r2SCAN gives a Zn atom (bonded to 4 O; 3.42 Å from the defect) at an O vacancy (charge 0; the missing O was bonded to 2 In and 1 Zn; nearest metals In at 1.6 Å, In at 1.9 Å, Zn at 3.4 Å, Zn at 3.4 Å and Zn at 3.5 Å) in InGaZnO4 (amorphous, low density, 5.53 g/cm³) (remark: such values missed their lab check; a learned potential made the glass) a ⁶⁷Zn NQCC (C_Q) of 29.4 MHz and an EFG tensor asymmetry of 0.16.